DFT results

| Formula | Space group | Case | Method | Remark | Substitution energy E_sub [eV] |
|---|---|---|---|---|---|
| chalcopyrite AgGaSe2 | I-42d | I substituting for Se, 1 in 16 | LDA | doubtful: it includes the strain energy of another functional's geometry | 0.95 |
| tetragonal STO | - | N incorporated on the O sublattice (N_O) (6-fold site), 1 in 24 | r2SCAN+D3(BJ) | - | 5.58 |
| Hg2Mo2O7 | P2/c | Zn substituting for Hg, 1 in 8 | r2SCAN+SOC | doubtful: it includes the strain energy of another functional's geometry | -0.85 |
| Ti4Si2CN | P-3m1 | Ge incorporated on the Si sublattice (Ge_Si), 1 in 8 | LDA | doubtful: it includes the strain energy of another functional's geometry | 0.03 |
| titanium | P6/mmm | Si at a substitutional site (Si_Ti) (11-fold site), 1 in 36 | PBEsol | - | -1.25 |
| Mg2VO4 | Fd-3m | Na incorporated on the Mg sublattice (Na_Mg), 1 in 8 | HSE06 | doubtful: the cells may be in different spin or electronic states, so their differences needn't come from the stated change | 2.65 |
| W5MoN6 | P3m1 | Ta incorporated on the W sublattice (Ta_W) (site 5 of 5), 1 in 20 | LDA | doubtful: it includes the strain energy of another functional's geometry | -1.03 |
| CsMnAs | P4/nmm | Li substituting for Mn, 1 in 8 | PBEsol | doubtful: the cell's symmetry or starting geometry may have kept it from a lower structure | -0.31 |